| Crystal | Symmetry | Theory | Volume per atom [Å^3/atom] |
|---|---|---|---|
| Zn₃HgS₂Se₂ | Amm2 | r²SCAN | 22.6 |
| Zn₂Pb₂MgSe₅ | I-4m2 | vdW-DF3-opt2 | 29.2 |